First-principles data

1. C₄Fe₃Ru (space group R3): PET-OMat-S (machine-learned potential) elastic stiffness coefficient c44 100.8 GPa, VRH Poisson's ratio 0.259, longitudinal acoustic velocity (polycrystalline average) 6.936 km/s, shear sound speed (polycrystalline) 3.956 km/s, Debye temperature Θ_D from the average sound velocity 632.4 K
2. Ta2NbN3 (space group P-6): MACE-MPA-0 (machine-learned potential) elastic stiffness coefficient c44 96.00 GPa, VRH Poisson's ratio 0.374, longitudinal acoustic velocity (polycrystalline average) 6.389 km/s, shear sound speed (polycrystalline) 2.864 km/s, Debye temperature Θ_D from the average sound velocity 428.0 K